FeKF₄ (space group Pnma, No. 62) by HSE06 hybrid DFT → theoretical least direct gap 4.93 eV
Sn₃KCl₇ (space group C2/m, No. 12) by HSE06 hybrid DFT → theoretical least direct gap 3.48 eV, theoretical band gap with spin-orbit coupling 3.08 eV, theoretical least direct gap with spin-orbit coupling 3.43 eV
PuCu₂Rb₂S₄ (space group C2/m, No. 12) by HSE06 hybrid DFT → theoretical least direct gap 1.01 eV
YInAs₂O₈ (space group I4̄m2, No. 119) by r2SCAN meta-GGA → theoretical least direct gap 3.35 eV
C₃H₃IO₂ (space group Cmce, No. 64) by HSE06 hybrid DFT → theoretical least direct gap 3.62 eV, theoretical band gap with spin-orbit coupling 3.36 eV, theoretical least direct gap with spin-orbit coupling 3.40 eV
La3LuCu2O8 (space group P4mm) by HSE06 hybrid DFT → theoretical least direct gap 2.53 eV
CuTeF₆ (space group P1̄, No. 2) by r²SCAN+U → theoretical least direct gap 1.57 eV, theoretical band gap with spin-orbit coupling 1.50 eV
KTlFe2Cl8 (space group C2/m) by HSE06 hybrid DFT → theoretical least direct gap 3.37 eV, theoretical band gap with spin-orbit coupling 3.29 eV
Fe₂PS₃ (space group Pm, No. 6) by HSE06 hybrid DFT → theoretical least direct gap 0.15 eV
CsAs₂Se₃ (space group Pnma, No. 62) by r²SCAN+rVV10 → theoretical least direct gap 1.79 eV
CoTlCs₂F₆ (space group Immm, No. 71) by HSE06 hybrid DFT → theoretical least direct gap 2.67 eV, theoretical band gap with spin-orbit coupling 2.64 eV
GaScAg₂S₄ (space group I4̄, No. 82) by HSE06 hybrid DFT → theoretical least direct gap 3.11 eV, theoretical band gap with spin-orbit coupling 2.96 eV
PbAlCl5 (space group C2/c) by r²SCAN+rVV10 → theoretical least direct gap 3.58 eV, theoretical band gap with spin-orbit coupling 2.75 eV
CaTi2O5 (space group Pmmn) by GW (G₀W₀@r²SCAN) → theoretical least direct gap 5.56 eV, quasiparticle weight at valence top 0.75, quasiparticle weight at conduction bottom 0.76
ZrHo₂S₅ (space group Pnma, No. 62) by HSE06 hybrid DFT (remark: 4f levels left out) → theoretical least direct gap 2.04 eV
C₃H₄BrCdN₃S (space group P2₁/c, No. 14) by HSE06 hybrid DFT → theoretical least direct gap 4.50 eV, theoretical band gap with spin-orbit coupling 4.50 eV
RbHTe (space group Amm2, No. 38) by r²SCAN+rVV10 → theoretical least direct gap 1.14 eV, theoretical band gap with spin-orbit coupling 0.46 eV
HfSe₃ (space group P2₁/m, No. 11) by GW (G₀W₀@r²SCAN) → theoretical least direct gap 1.55 eV, quasiparticle weight at valence top 0.78, quasiparticle weight at conduction bottom 0.78, theoretical band gap with spin-orbit coupling 1.09 eV, theoretical least direct gap with spin-orbit coupling 1.51 eV; vs measured: optical gap 1.02 eV (ZrSe3 type, diffuse reflectance spectroscopy)
MnPbKBr₅ (space group C2/c, No. 15) by HSE06 hybrid DFT → theoretical least direct gap 4.24 eV, theoretical band gap with spin-orbit coupling 3.45 eV
Ni₂ZnSrF₈ (space group Cmmm, No. 65) by HSE06 hybrid DFT → theoretical least direct gap 6.25 eV
HfSr₂O₄ (space group P4₂/ncm, No. 138) by GW (G₀W₀@r²SCAN) → theoretical least direct gap 6.26 eV, quasiparticle weight at valence top 0.77, quasiparticle weight at conduction bottom 0.84, theoretical band gap with spin-orbit coupling 6.19 eV, theoretical least direct gap with spin-orbit coupling 6.22 eV
Pt₂PdZnO₆ (space group Cmmm, No. 65) by HSE06 hybrid DFT → theoretical least direct gap 2.18 eV, theoretical band gap with spin-orbit coupling 2.18 eV, theoretical least direct gap with spin-orbit coupling 2.18 eV
InScO₃ (space group Pnma, No. 62) by GW (G₀W₀@r²SCAN) → theoretical least direct gap 4.85 eV, quasiparticle weight at valence top 0.78, quasiparticle weight at conduction bottom 0.83, theoretical band gap with spin-orbit coupling 4.85 eV, theoretical least direct gap with spin-orbit coupling 4.85 eV
Cs2InTiI6 (space group C2/m) by HSE06 hybrid DFT → theoretical least direct gap 1.75 eV, theoretical band gap with spin-orbit coupling 1.69 eV
Ti₃AlNaO₈ (space group Cm, No. 8) by r2SCAN meta-GGA → theoretical least direct gap 3.22 eV
Ce₂CsCl₆ (space group P3̄1m, No. 162) by HSE06 hybrid DFT → theoretical least direct gap 0.86 eV
N₃H₁₁VCl₅ (space group Pnma, No. 62) by HSE06 hybrid DFT → theoretical least direct gap 2.99 eV
RuAc₃O₈ (space group C2/m, No. 12) by r2SCAN meta-GGA → theoretical least direct gap 0.30 eV, theoretical band gap with spin-orbit coupling 0.25 eV
AlHoO₃ (space group Pnma, No. 62) by GW (G₀W₀@r²SCAN) (remark: 4f levels left out) → theoretical least direct gap 8.79 eV, quasiparticle weight at valence top 0.80, quasiparticle weight at conduction bottom 0.85
NpYNa₂Te₄ (space group P2/m, No. 10) by HSE06 hybrid DFT → theoretical least direct gap 1.66 eV
CoRb₂H₅ (space group P4/mmm, No. 123) by HSE06 hybrid DFT → theoretical least direct gap 3.12 eV, theoretical band gap with spin-orbit coupling 3.08 eV
BiBaLiSe₃ (space group P2₁/m, No. 11) by HSE06 hybrid DFT → theoretical least direct gap 2.10 eV, theoretical band gap with spin-orbit coupling 1.48 eV, theoretical least direct gap with spin-orbit coupling 1.48 eV